Calculated properties

formula	system	method	remark	stretching force constant between Fe and N (the 6 nearest N) [eV/Å²]
beta-Si3N4	Fe(i), uncharged, 2 unpaired e⁻	r2SCAN	rough, as an atom is too loosely held to be harmonic	0.7